Simulation summary

1. CuAuY2Si2 (P-6m2), Cu-site Pt (PtCu), 1 in 4: LDA (remark: doubtful: it includes the strain energy of another functional's geometry) substitution energy -1.54 eV
2. SnZnAg2S2Te2 (Fmm2), neutral missing S atom (VS), 32-atom cell, from the pure elements: r2SCAN+SOC (remark: doubtful: it includes the strain energy of another functional's geometry) energy of formation 1.81 eV
3. In7P6As (R3m), In-site Cd (CdIn) (site 2 of 7), 1 in 21: LDA (remark: doubtful: it includes the strain energy of another functional's geometry) substitution energy 0.97 eV
4. Ga4NAs3 (Amm2), neutral Li interstitial defect (Li_{i}), 32-atom cell, from the pure elements: r2SCAN energy of formation -1.09 eV
5. tetragonal CuSrO2, Cu-site Al (AlCu), 8.33% Al: mBEEF DOS within ~0.4 eV of EF 0.163 states/eV per atom
6. Sc6InN7 (R-3): GW (G0W0 from r2SCAN) calculated widest gap in the density of states around EF 1.658 eV, calculated HOMO-LUMO gap 1.658 eV
7. Ti5Zr3PN7 (C222), middle pair: r2SCAN DOS within ~0.4 eV of EF 0.461 states/eV per atom
8. Hf2C (R-3m): LDA DOS within ~0.2 eV of EF 0.569 states/eV per atom, average Fermi velocity 3.854 10⁵ m/s
9. Pt3LaSb (I4mm), (100) surface, 12.5 Å film: PBEsol workfunction 3.82 eV
10. Cu4AuU (F-43m), neutral antisite U on the Au sublattice (UAu), 24-atom cell: LDA (remark: not the ground state) DOS within ~0.4 eV of EF 1.163 states/eV per atom, M_tot per cell 0.000 μB, highest spin magnetic moment among all atomic sites 0.000 μB
11. NbCs2SeCl5 (I4mm), (100) surface, 14.6 Å film: HSE12 calculated minimum direct energy gap 3.125 eV
12. ordered In0.25Ga0.75As0.125P0.375Sb0.5 (Fmm2): B1WC (remark: doubtful: it includes the strain energy of another functional's geometry) energy relative to the composition-weighted average of InGa3P2Sb2 and InGa3As2Sb2 in their P-4m2 forms 0.643 meV/atom
13. ordered SbGaS0.5Te2.5 (Cm): rev-vdW-DF2 DOS within ~0.4 eV of EF 0.283 states/eV per atom
14. NiSc2Mg (P4/mmm), (110) surface, 9.0 Å film: HSE06 calculated Eg 0.00 eV
15. MnRbFrF5 (Pmmm), Mn-site Fe (FeMn), 1 in 4: r2SCAN+rVV10 substitution energy 1.13 eV
16. Ti2GeN (P63/mmc), Ti-site Nb (NbTi), 1 in 16: r2SCAN+SOC DOS within ~0.4 eV of EF 0.529 states/eV per atom
17. ordered Ga0.75Al0.25N (R3m), N-site As (AsN) (site 4 of 4), 1 in 16: PBEsol calculated widest gap in the density of states around EF 0.657 eV, calculated HOMO-LUMO gap 0.657 eV; vs experiment: Ga0.75Al0.25N (alloy, amorphous): optical gap = 4.1 eV (film, from transmission cutoff near 300 nm, UV-visible transmission)
18. SnBeSb2, (110) surface slab, about 11 Å thick (on the ordered crystal's own axes): v2-sregTM workfunction 4.66 eV
19. PdY2Se (R-3m), (11-20) surface, 5.9 Å film: r2SCAN DOS within ~0.2 eV of EF 0.443 states/eV per atom
20. Hf3Si3N8 (C2), neutral missing Hf atom (VHf) (site 1 of 2), 28-atom cell: HSE06@PBE calculated widest gap in the density of states around EF 1.493 eV, calculated HOMO-LUMO gap 1.493 eV
21. Nb2TaSi2 (P4/mbm): PET-OMAD-S (machine-learned potential) volume 15.5 A^3/atom
22. TiMo2TaS8 (P-6m2), Se substituting for S (site 1 of 4), 12.5% Se: LDA DOS within ~0.4 eV of EF 0.312 states/eV per atom
23. Se (selenium) (Pm-3m), (111) surface, 6.4 Å film: r2SCAN (remark: doubtful) workfunction 5.17 eV; vs experiment: Se (gray, P3121): work function = 5.9 eV (listed as electronic, not thermal, work function)
24. MnCr5, (100) surface slab, about 13 Å thick ({100} on the underlying cubic axes), with Mo for the outermost Cr: HSE06 workfunction 4.73 eV